Simulation summary

| crystal | theory | remark | bond dissociation energy at 0 K [eV] |
|---|---|---|---|
| the gas-phase dissociation WO(NH2)2 → WO(NH2) + NH2 | CCSD(T)//ωB97X-D3(BJ) | not checked against measurements; some of this molecule's thresholds have a large triples correction | 4.62 |
| the gas-phase dissociation GeH3(NEt2) → GeH2(NEt2) + H | ωB97M-V//ωB97X-D3(BJ) | not checked against measurements | 3.33 |
| the gas-phase dissociation MnOF2 → MnOF + F | CCSD(T)//ωB97X-D3(BJ) | not checked against measurements; some of this molecule's thresholds have a large triples correction; spin-contaminated | 4.26 |
| the gas-phase dissociation WO(NMe2)2 → WO(NMe2) + NMe2 | B2GP-PLYP-D3(BJ)//ωB97X-D3(BJ) | not checked against measurements | 4.45 |